The reaction W(CO)6 → W(CO)5* + CO at a full inhibitor layer of (dimethylamino)trimethylsilane (bound by SiMe3(NMe2) + H* → SiC3H9* + C2H7N; 2.8 per nm²) on amorphous SiO₂ with 4.1×10¹⁴ OH/cm² (surface cell area 1.45 nm², p = 10 Pa) was studied in transition-state theory on ωB97M-V//r2SCAN+rVV10 (remark: not checked against measurements; an unconfirmed saddle; one patch of a glass that a learned potential made; the slab has a lower form; with estimated vibrations), where its Arrhenius activation energy for reaction from the adsorbed state (250 °C) equals 1.90 eV, its log10[k(250 °C)/s⁻¹] for the adsorbed precursor state reacting equals -6.2, its log10 kr (reverse reaction, kr in s⁻¹) at 250 °C equals 7.3 and its base-10 logarithm of the reactive sticking coefficient, 250 °C equals -18.0.

Within HSE06 on r2SCAN geometries, an In atom (bonded to 6 O; to 5 O without the defect; 3.98 Å from the defect) at an O vacancy holding one H (charge -1; as H on metal; the missing O was bonded to 1 In and 2 Zn; nearest metals Zn at 1.2 Å, In at 1.9 Å, Zn at 2.1 Å, Ga at 3.1 Å and Zn at 3.7 Å) in low-density a-InGaZnO₄ model with ρ = 5.53 g·cm⁻³ (remark: such values missed their lab check, which had only other elements; a learned potential made the glass; metals trap two of the electrons, and in HSE06 such forms are almost never as stable as charge +1; includes a lasting rearrangement of the glass) is found to have a nuclear quadrupole interaction constant C_Q(¹¹⁵In) of 227 MHz.